Formula & Space group & Functional & Density of states within about 0.2 eV of the Fermi level [states/eV per atom] \\
\hline
Ni$_{2}$TaTi$_{3}$ & Fmm2 & r2SCAN+rVV10 & 1.025 \\